Calculated properties

PBE0-D3(BJ)/SMD//B3LYP-D4 gives Si-N bond breaking by H2O, with assistance from H3PO4, in the water-solvated Si(NH2)3-N(CH3)2 cluster model of SiCN (3 further explicit waters, etchant at 1 mol/L, associative path) (remark: this method missed its lab check) a Gibbs energy of the reactant complex relative to the separated reactants (25 °C) of -47.2 kJ/mol, a Gibbs energy of the first transition state relative to the separated reactants (Si-O forms and H transfer, 25 °C) of -13.7 kJ/mol, a Gibbs energy of the first intermediate relative to the separated reactants (adduct, 25 °C) of -93.4 kJ/mol, a Gibbs energy of the second transition state relative to the separated reactants (2 H transfers, 25 °C) of -73.0 kJ/mol, a Gibbs energy of the second intermediate relative to the separated reactants (adduct, 25 °C) of -82.5 kJ/mol and a Gibbs energy of the third transition state relative to the separated reactants (Si-O forms and H transfer, 25 °C) of -34.4 kJ/mol.
ωB97M-V/SMD//B3LYP-D4 gives the breaking of the Ge-H bond by aqueous HF2⁻ in germanium modeled as the cluster GeH(GeH3)F-H (3 further explicit waters, etchant at 1 mol/L, direct path with no adduct) (remark: this method missed its lab check) a Gibbs energy of the reactant complex relative to the separated reactants (25 °C) of 18.4 kJ/mol, a Gibbs energy of the transition state relative to the separated reactants (Ge-F forms, Ge-O forms, Ge-H breaks and 2 H transfers, 25 °C) of 121.6 kJ/mol and a Gibbs energy of the product complex relative to the separated reactants (25 °C) of -11.3 kJ/mol.
LC-ωPBE-D3(BJ)/SMD//B3LYP-D4 gives H3PO4-induced splitting of Sc(OH)2(H2O)-OSc(OH)2(H2O) (Sc2O3 model cluster) at its Sc–O bond under aqueous conditions (3 further explicit waters, etchant at 1 mol/L, a path on which the metal first binds the new group) (remark: this method missed its lab check; includes the metal's uptake of water; the metal may hold too few waters; forms with a further bridge, which can be much lower, were left out) a Gibbs energy of the reactant complex relative to the separated reactants (25 °C) of -95.0 kJ/mol, a Gibbs energy of the first transition state relative to the separated reactants (Sc-O forms, 25 °C) of -91.0 kJ/mol, a Gibbs energy of the intermediate relative to the separated reactants (with the bond whole and a new group other than water on the metal, 25 °C) of -146.1 kJ/mol, a Gibbs energy of the second transition state relative to the separated reactants (Sc-O breaks, 25 °C) of -92.7 kJ/mol and a Gibbs energy of the product complex relative to the separated reactants (25 °C) of -102.3 kJ/mol.
DLPNO-CCSD(T)/CBS//B3LYP-D4 plus ωB97M-V/SMD solvation gives the aqueous cleavage of the Si-Si bond of Si(SiH3)(OH)2-SiH3 (a cluster model of silicon) by acid hydrolysis with H3O⁺ (3 further explicit waters, etchant at 1 mol/L, direct path with no adduct) (remark: this method missed its lab check; probably too high, as the hydronium must stay beside the bond) a Gibbs energy of the reactant complex relative to the separated reactants (25 °C) of 32.3 kJ/mol, a Gibbs energy of the transition state relative to the separated reactants (Si-O forms, Si-Si breaks and 3 H transfers, 25 °C) of 150.5 kJ/mol and a Gibbs energy of the product complex relative to the separated reactants (25 °C) of -62.9 kJ/mol.
ωB97M-V/C-PCM//B3LYP-D4 predicts that the aqueous etch step in which acetic acid breaks the In-As bond of the InAs model cluster In(OH)2(H2O)-AsH2 (3 further explicit waters, etchant at 1 mol/L, a path on which the metal first binds the new group) (remark: this method missed its lab check; includes the metal's uptake of water; the metal may hold too few waters) has a Gibbs energy of the reactant complex relative to the separated reactants (25 °C) of -13.4 kJ/mol, a Gibbs energy of the first transition state relative to the separated reactants (In-O forms, 25 °C) of -3.1 kJ/mol, a Gibbs energy of the first intermediate relative to the separated reactants (with the bond whole and a new group other than water on the metal, 25 °C) of -48.5 kJ/mol, a Gibbs energy of the second transition state relative to the separated reactants (In-O forms and H transfer, 25 °C) of 65.4 kJ/mol, a Gibbs energy of the second intermediate relative to the separated reactants (with the bond whole and a new group other than water on the metal, 25 °C) of 3.0 kJ/mol and a Gibbs energy of the third transition state relative to the separated reactants (In-O breaks, 25 °C) of 50.8 kJ/mol.
r²SCAN-D4/SMD//B3LYP-D4 predicts that the aqueous cleavage of the Sn-O bond of Sn(OH)3-OSn(OH)3 (a cluster model of SnO2) by F⁻ (1 further explicit water, etchant at 1 mol/L, a path on which the metal first binds the new group) (remark: this method missed its lab check; includes the metal's uptake of water; the metal may hold too few waters; with so few waters the separated reactants lie too high, so the etchant seems too reactive; forms with a further bridge, which can be much lower, were left out) has a Gibbs energy of the reactant complex relative to the separated reactants (25 °C) of -62.9 kJ/mol, a Gibbs energy of the first intermediate relative to the separated reactants (with the bond whole and a new group other than water on the metal, 25 °C) of -106.8 kJ/mol, a Gibbs energy of the second transition state relative to the separated reactants (H transfer, 25 °C) of -63.6 kJ/mol, a Gibbs energy of the second intermediate relative to the separated reactants (with the bond whole and a new group other than water on the metal, 25 °C) of -122.3 kJ/mol, a Gibbs energy of the third transition state relative to the separated reactants (Sn-O breaks, 25 °C) of -57.1 kJ/mol and a Gibbs energy of the product complex relative to the separated reactants (25 °C) of -61.1 kJ/mol.
LC-ωPBE-D3(BJ)/SMD//B3LYP-D4 predicts that the oxidation of the Si–Si bond in the silicon cluster model Si(SiH3)2(OH)-SiH3 by HO2⁻ in aqueous solution (2 further explicit waters, etchant at 1 mol/L, multistep oxidation) (remark: this method missed its lab check) has a Gibbs energy of the reactant complex relative to the separated reactants (25 °C) of -0.9 kJ/mol, a Gibbs energy of the first transition state relative to the separated reactants (Si-O forms, 25 °C) of 26.6 kJ/mol, a Gibbs energy of the intermediate relative to the separated reactants (adduct, 25 °C) of 30.1 kJ/mol, a Gibbs energy of the second transition state relative to the separated reactants (Si-O forms, Si-Si breaks, O-O breaks and H transfer, 25 °C) of 42.4 kJ/mol and a Gibbs energy of the product complex relative to the separated reactants (25 °C) of -519.8 kJ/mol.
r²SCAN-D4/SMD//B3LYP-D4 gives the aqueous cleavage of the Si-O bond of Si(OCH3)2(CH2CH2CH3)-OCH3 by OH⁻ (3 further explicit waters, etchant at 1 mol/L, associative path) (remark: this method missed its lab check) a Gibbs energy of the reactant complex relative to the separated reactants (25 °C) of 33.6 kJ/mol, a Gibbs energy of the first transition state relative to the separated reactants (Si-O forms, 25 °C) of 78.0 kJ/mol, a Gibbs energy of the intermediate relative to the separated reactants (adduct, 25 °C) of 32.6 kJ/mol, a Gibbs energy of the second transition state relative to the separated reactants (Si-O breaks and H transfer, 25 °C) of 53.1 kJ/mol and a Gibbs energy of the product complex relative to the separated reactants (25 °C) of -8.2 kJ/mol.
ωB97M-V/SMD//B3LYP-D4 gives the wet-etch step in which HF2⁻(aq) breaks the Si-Si bond of SiH2(OH)-Si(GeH3)3 (cluster model of SiGe) (3 further explicit waters, etchant at 1 mol/L, associative path) (remark: this method missed its lab check) a Gibbs energy of the reactant complex relative to the separated reactants (25 °C) of 25.1 kJ/mol, a Gibbs energy of the first transition state relative to the separated reactants (Si-F forms, 25 °C) of 56.5 kJ/mol, a Gibbs energy of the first intermediate relative to the separated reactants (adduct, 25 °C) of 29.7 kJ/mol, a Gibbs energy of the second transition state relative to the separated reactants (Si-Si breaks, 25 °C) of 35.6 kJ/mol, a Gibbs energy of the second intermediate relative to the separated reactants (with the bond broken and a new group on the center, 25 °C) of 24.8 kJ/mol and a Gibbs energy of the third transition state relative to the separated reactants (H transfer, 25 °C) of 34.0 kJ/mol.
PBE0-D3(BJ)/SMD//B3LYP-D4 predicts that the aqueous cleavage of the Si-C bond of Si(OH)2-CH2 in the ring Si(OH)2CH2(SiH2CH2)2 (a cluster model of SiC or SiCO) by F⁻ (3 further explicit waters, etchant at 1 mol/L, associative path) (remark: this method missed its lab check) has a Gibbs energy of the reactant complex relative to the separated reactants (25 °C) of 20.9 kJ/mol, a Gibbs energy of the first transition state relative to the separated reactants (Si-F forms, 25 °C) of 75.1 kJ/mol, a Gibbs energy of the intermediate relative to the separated reactants (adduct, 25 °C) of 65.3 kJ/mol, a Gibbs energy of the second transition state relative to the separated reactants (Si-C breaks and H transfer, 25 °C) of 147.4 kJ/mol and a Gibbs energy of the product complex relative to the separated reactants (25 °C) of -46.2 kJ/mol.
ωB97M-V/SMD//B3LYP-D4 predicts that Si–C bond cleavage by aqueous OH⁻ in the low-k organosilicate cluster model Si(OH)3-CH3 (3 further explicit waters, etchant at 1 mol/L, associative path) (remark: this method missed its lab check) has a Gibbs energy of the reactant complex relative to the separated reactants (25 °C) of 0.1 kJ/mol, a Gibbs energy of the first transition state relative to the separated reactants (Si-O forms, 25 °C) of 50.7 kJ/mol, a Gibbs energy of the intermediate relative to the separated reactants (adduct, 25 °C) of 36.7 kJ/mol, a Gibbs energy of the second transition state relative to the separated reactants (Si-C breaks and H transfer, 25 °C) of 123.7 kJ/mol and a Gibbs energy of the product complex relative to the separated reactants (25 °C) of -99.9 kJ/mol.
ωB97M-V/SMD//B3LYP-D4 predicts that the cleavage of the Ga–As bond by aqueous OH⁻ in the Ga(OH)2(H2O)-AsH2 cluster model of GaAs (1 further explicit water, etchant at 1 mol/L, hydrolysis) (remark: this method missed its lab check; includes the metal's uptake of water; the metal may hold too few waters; with so few waters the separated reactants lie too high, so the etchant seems too reactive) has a Gibbs energy of the reactant complex relative to the separated reactants (25 °C) of -67.5 kJ/mol, a Gibbs energy of the first transition state relative to the separated reactants (Ga-O forms and Ga-As breaks, 25 °C) of 21.7 kJ/mol, a Gibbs energy of the intermediate relative to the separated reactants (with the bond broken and no new group other than water on the metal, 25 °C) of 7.2 kJ/mol and a Gibbs energy of the product complex relative to the separated reactants (25 °C) of -68.8 kJ/mol.
ωB97M-V/C-PCM//B3LYP-D4 gives the aqueous cleavage of the Si-O bond of Si(CH3)2F-OSiH3 (a cluster model of a low-k organosilicate) by OH⁻ (3 further explicit waters, etchant at 1 mol/L, associative path) (remark: this method missed its lab check) a Gibbs energy of the reactant complex relative to the separated reactants (25 °C) of 45.5 kJ/mol, a Gibbs energy of the first transition state relative to the separated reactants (Si-O forms, 25 °C) of 48.0 kJ/mol, a Gibbs energy of the intermediate relative to the separated reactants (adduct, 25 °C) of 20.2 kJ/mol, a Gibbs energy of the second transition state relative to the separated reactants (Si-O breaks, 25 °C) of 30.7 kJ/mol and a Gibbs energy of the product complex relative to the separated reactants (25 °C) of -5.6 kJ/mol.
ωB97M-V/SMD//B3LYP-D4 gives Si-Ge bond oxidation in an aqueous medium with H2O2 as the oxidizing agent (SiGe represented by a SiH(GeH3)2-GeH3 cluster) (3 further explicit waters, etchant at 1 mol/L, one-step oxidation) (remark: this method missed its lab check) a Gibbs energy of the reactant complex relative to the separated reactants (25 °C) of 28.8 kJ/mol, a Gibbs energy of the transition state relative to the separated reactants (Si-O forms, Ge-O forms, Si-Ge breaks, O-O breaks and 3 H transfers, 25 °C) of 146.0 kJ/mol and a Gibbs energy of the product complex relative to the separated reactants (25 °C) of -386.4 kJ/mol.
ωB97M-V/C-PCM//B3LYP-D4 predicts that the aqueous cleavage of the Ga-N bond of Ga(OH)2(H2O)-NHGa(OH)2(H2O) (a cluster model of GaN) by NH2OH (by its O) (3 further explicit waters, etchant at 1 mol/L, a path on which the metal first binds the new group) (remark: this method missed its lab check; includes the metal's uptake of water; the metal may hold too few waters; forms with a further bridge, which can be much lower, were left out) has a Gibbs energy of the reactant complex relative to the separated reactants (25 °C) of -17.5 kJ/mol, a Gibbs energy of the first transition state relative to the separated reactants (Ga-O forms, 25 °C) of 31.8 kJ/mol, a Gibbs energy of the intermediate relative to the separated reactants (with the bond whole and a new group other than water on the metal, 25 °C) of -20.3 kJ/mol, a Gibbs energy of the second transition state relative to the separated reactants (Ga-N breaks, 25 °C) of 40.7 kJ/mol and a Gibbs energy of the product complex relative to the separated reactants (25 °C) of -27.1 kJ/mol.
r²SCAN-D4/SMD//B3LYP-D4 predicts that the Si(NH2)2(OH)-NH2 + H3O⁺ acid hydrolysis reaction in water (Si–N cleavage, silicon nitride cluster model) (3 further explicit waters, etchant at 1 mol/L, associative path) (remark: this method missed its lab check) has a Gibbs energy of the reactant complex relative to the separated reactants (25 °C) of -26.6 kJ/mol, a Gibbs energy of the first transition state relative to the separated reactants (Si-O forms, 25 °C) of -5.7 kJ/mol, a Gibbs energy of the second transition state relative to the separated reactants (3 H transfers, 25 °C) of -20.5 kJ/mol, a Gibbs energy of the second intermediate relative to the separated reactants (adduct, 25 °C) of -90.3 kJ/mol, a Gibbs energy of the third transition state relative to the separated reactants (Si-N breaks, 25 °C) of -56.1 kJ/mol and a Gibbs energy of the product complex relative to the separated reactants (25 °C) of -135.7 kJ/mol.
LC-ωPBE-D3(BJ)/SMD//B3LYP-D4 predicts that the splitting of Si(OH)2F-OSi(OH)3 (model cluster for SiO2) at its Si–O bond by the HF2⁻ anion together with the NH4⁺ cation in aqueous medium (3 further explicit waters, etchant at 1 mol/L, its parts already together, associative path) (remark: this method missed its lab check) has a Gibbs energy of the reactant complex relative to the separated reactants (25 °C) of 9.5 kJ/mol, a Gibbs energy of the first transition state relative to the separated reactants (Si-F forms, 25 °C) of 27.4 kJ/mol, a Gibbs energy of the first intermediate relative to the separated reactants (adduct, 25 °C) of 13.6 kJ/mol, a Gibbs energy of the second intermediate relative to the separated reactants (adduct, 25 °C) of 43.7 kJ/mol, a Gibbs energy of the third transition state relative to the separated reactants (Si-O breaks, 25 °C) of 50.1 kJ/mol and a Gibbs energy of the product complex relative to the separated reactants (25 °C) of -1.2 kJ/mol.
PBE0-D3(BJ)/SMD//B3LYP-D4 gives acidic In–Sb hydrolysis (cluster: InCl2(H2O)-SbH2, model for: InSb, etchant: aq. H3O⁺) (3 further explicit waters, etchant at 1 mol/L, hydrolysis) (remark: this method missed its lab check; includes the metal's uptake of water; the metal may hold too few waters) a Gibbs energy of the reactant complex relative to the separated reactants (25 °C) of 22.3 kJ/mol, a Gibbs energy of the first transition state relative to the separated reactants (2 H transfers, 25 °C) of 98.8 kJ/mol, a Gibbs energy of the intermediate relative to the separated reactants (with the bond whole and no new group other than water on the metal, 25 °C) of 61.6 kJ/mol and a Gibbs energy of the product complex relative to the separated reactants (25 °C) of 58.8 kJ/mol.
r²SCAN-D4/SMD//B3LYP-D4 gives Si–F hydrolysis of Si(OH)2F-F (aqueous, HF-assisted) (3 further explicit waters, etchant at 1 mol/L, associative path) (remark: this method missed its lab check) a Gibbs energy of the reactant complex relative to the separated reactants (25 °C) of 7.4 kJ/mol, a Gibbs energy of the first transition state relative to the separated reactants (Si-O forms and H transfer, 25 °C) of 30.1 kJ/mol, a Gibbs energy of the intermediate relative to the separated reactants (adduct, 25 °C) of 20.2 kJ/mol, a Gibbs energy of the second transition state relative to the separated reactants (Si-F breaks and 4 H transfers, 25 °C) of 47.5 kJ/mol and a Gibbs energy of the product complex relative to the separated reactants (25 °C) of 24.8 kJ/mol.
r²SCAN-D4/SMD//B3LYP-D4 predicts that Si(OSiH3)(OH)2-OSiH3 + NH4⁺/F⁻ (aqueous Si–O cleavage, SiO2 cluster model) (3 further explicit waters, etchant at 1 mol/L, its parts already together, associative path) (remark: this method missed its lab check) has a Gibbs energy of the reactant complex relative to the separated reactants (25 °C) of 6.8 kJ/mol, a Gibbs energy of the first transition state relative to the separated reactants (Si-F forms, 25 °C) of 34.0 kJ/mol, a Gibbs energy of the intermediate relative to the separated reactants (adduct, 25 °C) of 20.9 kJ/mol, a Gibbs energy of the second transition state relative to the separated reactants (Si-O breaks, 25 °C) of 57.6 kJ/mol and a Gibbs energy of the product complex relative to the separated reactants (25 °C) of 20.1 kJ/mol.
LC-ωPBE-D3(BJ)/SMD//B3LYP-D4 gives Si–Si bond breaking by HF attack on SiH2(SiH3)-SiH3 in water (cluster model for Si) (3 further explicit waters, etchant at 1 mol/L, direct path with no adduct) (remark: this method missed its lab check) a Gibbs energy of the reactant complex relative to the separated reactants (25 °C) of 27.2 kJ/mol, a Gibbs energy of the transition state relative to the separated reactants (Si-F forms, Si-Si breaks and 3 H transfers, 25 °C) of 116.0 kJ/mol and a Gibbs energy of the product complex relative to the separated reactants (25 °C) of -36.9 kJ/mol.
LC-ωPBE-D3(BJ)/SMD//B3LYP-D4 gives the aqueous cleavage of the Si-O bond of Si(OSi(OH)3)F2-OSi(OH)3 (a cluster model of SiO2) by HF (3 further explicit waters, etchant at 1 mol/L, associative path) (remark: this method missed its lab check) a Gibbs energy of the reactant complex relative to the separated reactants (25 °C) of 12.2 kJ/mol, a Gibbs energy of the first transition state relative to the separated reactants (Si-F forms and H transfer, 25 °C) of 40.2 kJ/mol, a Gibbs energy of the first intermediate relative to the separated reactants (adduct, 25 °C) of 11.7 kJ/mol, a Gibbs energy of the second intermediate relative to the separated reactants (adduct, 25 °C) of 27.0 kJ/mol, a Gibbs energy of the third transition state relative to the separated reactants (Si-O breaks, 25 °C) of 35.7 kJ/mol and a Gibbs energy of the product complex relative to the separated reactants (25 °C) of 24.8 kJ/mol.
ωB97M-V/C-PCM//B3LYP-D4 predicts that the aqueous cleavage of the Zn-O bond of Zn(OH)(H2O)2-OZn(OH)(H2O)2 (a cluster model of an oxide of In, Ga, Zn or Sn, such as IGZO or ITO) by oxalic acid (3 further explicit waters, etchant at 1 mol/L, a path on which the metal first binds the new group) (remark: this method missed its lab check; includes the metal's uptake of water; the metal may hold too few waters; forms with a further bridge, which can be much lower, were left out) has a Gibbs energy of the reactant complex relative to the separated reactants (25 °C) of -66.3 kJ/mol, a Gibbs energy of the first transition state relative to the separated reactants (Zn-O forms, 25 °C) of -60.7 kJ/mol, a Gibbs energy of the first intermediate relative to the separated reactants (with the bond whole and a new group other than water on the metal, 25 °C) of -83.5 kJ/mol, a Gibbs energy of the second transition state relative to the separated reactants (Zn-O forms, 25 °C) of -68.7 kJ/mol, a Gibbs energy of the second intermediate relative to the separated reactants (with the bond whole and a new group other than water on the metal, 25 °C) of -102.1 kJ/mol and a Gibbs energy of the third transition state relative to the separated reactants (Zn-O breaks, 25 °C) of -76.9 kJ/mol.
ωB97M-V/SMD//B3LYP-D4 gives Si-O bond breaking by F⁻(aq) in SiO2 modeled as a Si(OSiH3)3-OSiH3 cluster (3 further explicit waters, etchant at 1 mol/L, associative path) (remark: this method missed its lab check) a Gibbs energy of the reactant complex relative to the separated reactants (25 °C) of 45.6 kJ/mol, a Gibbs energy of the intermediate relative to the separated reactants (adduct, 25 °C) of 27.3 kJ/mol, a Gibbs energy of the second transition state relative to the separated reactants (Si-O breaks, 25 °C) of 79.2 kJ/mol and a Gibbs energy of the product complex relative to the separated reactants (25 °C) of 36.6 kJ/mol.
ωB97M-V/SMD//B3LYP-D4 predicts that the cleavage of the Ge–Si bond by aqueous HF2⁻ in the Ge(OH)3-SiH3 cluster model of SiGe (3 further explicit waters, etchant at 1 mol/L, associative path) (remark: this method missed its lab check) has a Gibbs energy of the reactant complex relative to the separated reactants (25 °C) of 11.1 kJ/mol, a Gibbs energy of the first transition state relative to the separated reactants (Ge-F forms, 25 °C) of 41.8 kJ/mol, a Gibbs energy of the first intermediate relative to the separated reactants (adduct, 25 °C) of 19.3 kJ/mol, a Gibbs energy of the second transition state relative to the separated reactants (Ge-Si breaks, 25 °C) of 148.6 kJ/mol, a Gibbs energy of the second intermediate relative to the separated reactants (with the bond broken and a new group on the center, 25 °C) of 140.8 kJ/mol and a Gibbs energy of the third transition state relative to the separated reactants (2 H transfers, 25 °C) of 161.7 kJ/mol.
r²SCAN-D4/SMD//B3LYP-D4 predicts that the aqueous cleavage of the In-O bond of In(OH)2(H2O)-OSn(OH)3 (a cluster model of an oxide of In, Ga, Zn or Sn, such as IGZO or ITO) by HCl (3 further explicit waters, etchant at 1 mol/L, its parts already together, a path on which the metal first binds the new group) (remark: this method missed its lab check; includes the metal's uptake of water; the metal may hold too few waters; forms with a further bridge, which can be much lower, were left out) has a Gibbs energy of the reactant complex relative to the separated reactants (25 °C) of -128.5 kJ/mol, a Gibbs energy of the first transition state relative to the separated reactants (In-Cl forms, 25 °C) of -94.1 kJ/mol, a Gibbs energy of the intermediate relative to the separated reactants (with the bond whole and a new group other than water on the metal, 25 °C) of -149.8 kJ/mol, a Gibbs energy of the second transition state relative to the separated reactants (In-O breaks, 25 °C) of -110.7 kJ/mol and a Gibbs energy of the product complex relative to the separated reactants (25 °C) of -114.5 kJ/mol.
r²SCAN-D4/SMD//B3LYP-D4 gives bond-breaking attack by aqueous F⁻, with NH4⁺ present, on the Si–C bond of the low-k SiOCH model cluster Si(OH)3–CH3 (3 further explicit waters, etchant at 1 mol/L, its parts already together, associative path) (remark: this method missed its lab check) a Gibbs energy of the reactant complex relative to the separated reactants (25 °C) of 4.7 kJ/mol, a Gibbs energy of the first transition state relative to the separated reactants (Si-F forms, 25 °C) of 53.6 kJ/mol, a Gibbs energy of the intermediate relative to the separated reactants (adduct, 25 °C) of 40.5 kJ/mol, a Gibbs energy of the second transition state relative to the separated reactants (Si-C breaks and H transfer, 25 °C) of 149.0 kJ/mol and a Gibbs energy of the product complex relative to the separated reactants (25 °C) of -76.0 kJ/mol.
LC-ωPBE-D3(BJ)/SMD//B3LYP-D4 predicts that the breaking of the silicon-silicon bond in SiH2(OH)-SiF3 (a molecular model of silicon) by the HF2⁻ ion in water (3 further explicit waters, etchant at 1 mol/L, associative path) (remark: this method missed its lab check) has a Gibbs energy of the reactant complex relative to the separated reactants (25 °C) of 12.7 kJ/mol, a Gibbs energy of the first transition state relative to the separated reactants (Si-F forms, 25 °C) of 29.9 kJ/mol, a Gibbs energy of the first intermediate relative to the separated reactants (adduct, 25 °C) of 12.6 kJ/mol, a Gibbs energy of the second transition state relative to the separated reactants (Si-Si breaks, 25 °C) of 30.0 kJ/mol, a Gibbs energy of the second intermediate relative to the separated reactants (with the bond broken and a new group on the center, 25 °C) of 29.4 kJ/mol and a Gibbs energy of the third transition state relative to the separated reactants (Si-F forms and H transfer, 25 °C) of 44.9 kJ/mol.
ωB97M-V/SMD//B3LYP-D4 predicts that the aqueous cleavage of the Ga-N bond of Ga(OH)2(H2O)-NH2 (a cluster model of GaN) by OH⁻ (3 further explicit waters, etchant at 1 mol/L, hydrolysis) (remark: this method missed its lab check; includes the metal's uptake of water; the metal may hold too few waters) has a Gibbs energy of the reactant complex relative to the separated reactants (25 °C) of -5.3 kJ/mol, a Gibbs energy of the transition state relative to the separated reactants (Ga-N breaks, 25 °C) of -1.2 kJ/mol and a Gibbs energy of the product complex relative to the separated reactants (25 °C) of -9.7 kJ/mol.
r²SCAN-D4/SMD//B3LYP-D4 predicts that the aqueous cleavage of the Si-Si bond of SiH(OH)-SiH2 in the ring SiH(OH)(SiH2)4 (a cluster model of amorphous silicon) by HF2⁻ (3 further explicit waters, etchant at 1 mol/L, associative path) (remark: this method missed its lab check) has a Gibbs energy of the reactant complex relative to the separated reactants (25 °C) of 14.9 kJ/mol, a Gibbs energy of the first transition state relative to the separated reactants (Si-F forms, 25 °C) of 43.7 kJ/mol, a Gibbs energy of the first intermediate relative to the separated reactants (adduct, 25 °C) of 30.5 kJ/mol, a Gibbs energy of the second transition state relative to the separated reactants (Si-Si breaks, 25 °C) of 49.0 kJ/mol, a Gibbs energy of the second intermediate relative to the separated reactants (with the bond broken and a new group on the center, 25 °C) of 29.1 kJ/mol and a Gibbs energy of the third transition state relative to the separated reactants (2 H transfers, 25 °C) of 30.4 kJ/mol.
r²SCAN-D4/SMD//B3LYP-D4 predicts that the cleavage of the Si–Ge bond by aqueous OH⁻ in the SiH(OH)2-GeH3 cluster model of SiGe (3 further explicit waters, etchant at 1 mol/L, associative path) (remark: this method missed its lab check) has a Gibbs energy of the reactant complex relative to the separated reactants (25 °C) of -17.2 kJ/mol, a Gibbs energy of the first transition state relative to the separated reactants (Si-O forms, 25 °C) of 31.2 kJ/mol, a Gibbs energy of the first intermediate relative to the separated reactants (adduct, 25 °C) of 3.0 kJ/mol, a Gibbs energy of the second intermediate relative to the separated reactants (with the bond broken and a new group on the center, 25 °C) of -50.5 kJ/mol, a Gibbs energy of the third transition state relative to the separated reactants (H transfer, 25 °C) of -36.6 kJ/mol and a Gibbs energy of the product complex relative to the separated reactants (25 °C) of -110.2 kJ/mol.
ωB97M-V/SMD//B3LYP-D4 gives acid hydrolysis of the Hf–N bond by aqueous H3O⁺ in the Hf(OH)3-NH2 cluster model of an oxidized hafnium nitride surface (3 further explicit waters, etchant at 1 mol/L, hydrolysis) (remark: this method missed its lab check; includes the metal's uptake of water; the metal may hold too few waters) a Gibbs energy of the reactant complex relative to the separated reactants (25 °C) of -147.3 kJ/mol, a Gibbs energy of the transition state relative to the separated reactants (Hf-N breaks, 25 °C) of -94.9 kJ/mol and a Gibbs energy of the product complex relative to the separated reactants (25 °C) of -136.1 kJ/mol.